First-principles data

With PBEsol on HSE06 geometries, we obtain for Sb on Si's site next to interstitial Si in diamond cubic Si (Fd-3m) (charge 0, spin 1/2, about Cs symmetry, nucleus: Si with 4 Si at 2.32 to 2.37 Å, 5.08 Å from the atom with the most spin, mean of 2 alike) a Voronoi spin population of the atom of 0.026 electrons.